[vdW-DF-C09] Cs2FI [P4/mbm, No. 127], (100) facet, 4.4 Å film: E_surf = 0.27 J/m²
[revPBE] CdZnO2 [P-4m2, No. 115] (remark: doubtful: the cell and its end members may not have kept one structure): enthalpy of mixing ΔH_mix from the F-43m end members ZnO and CdO = 22.70 meV/atom
[MACE-MPA-0 (machine-learned potential)] Pd [Fm-3m, No. 225], (111) facet, 17.9 Å film: E_surf = 1.35 J/m² [lab value: Pd (fcc, Fm-3m): mean surface energy = 2.1 J/m²]
[vdW-DF-cx] GeSiO4 [P2_1/c, No. 14], (001) facet, 7.1 Å film: ionization energy = 7.13 eV
[PBEsol] NaCl-type CdS, (001) facet, 13.6 Å film: E_surf = 0.39 J/m²
[MACE-MPA-0 (machine-learned potential)] Ga3As2Sb [P3m1, No. 156], (11-20) facet, 6.2 Å film: E_surf = 0.48 J/m²
[PBE] YTiSi [P4/nmm], (100) surface, 10.1 Å film: mean distance to the closest neighbouring atom = 2.739 Å, geometric slab thickness excluding atomic radii = 8.026 Å, shortest interatomic distance d_min = 2.589 Å
[r2SCAN] IrTe2 [C2/m, No. 12], (100) facet, 10.0 Å film (remark: doubtful: it includes the strain energy of another functional's geometry): E_surf = 0.61 J/m²
[PET-OMat-S (machine-learned potential)] GaNaSe2 [I4/mcm, No. 140], neutral vacant Se site, 32-atom cell, from the pure elements: formation energy E_f = 2.36 eV
[TPSS] tetragonal InLiO2, (110) facet, 9.2 Å film (remark: doubtful: it includes the strain energy of another functional's geometry): E_surf = 1.44 J/m²
[r2SCAN] PbAu2Ca2 [P4/mbm, No. 127], (100) facet, 7.9 Å film (remark: doubtful: it includes the strain energy of another functional's geometry): E_surf = 0.85 J/m²
[RPBE] CrB-type CaSi [Cmcm], (001) surface, 7.7 Å film: E_vac − EF = 3.36 eV
[PET-OMat-S (machine-learned potential)] In5PAs2Sb2 [Cm, No. 8], neutral vacant As site (site 2 of 2), 30-atom cell, from the pure elements: formation energy E_f = 2.01 eV
[PBEsol] tetragonal InTlSe2, (101) facet, 10.4 Å film: ionization energy = 4.78 eV
[GFN1-xTB (tight binding)] CSi3 [Cm, No. 8]: DOS within ~0.4 eV of EF = 0.112 states/eV per atom
[HSEsol] CrTiN2 [R-3m], W substituting for Ti, 1 in 7 (remark: doubtful): cell spin magnetic moment = 12.59 μ_B, maximum site-projected spin moment = 2.687 μ_B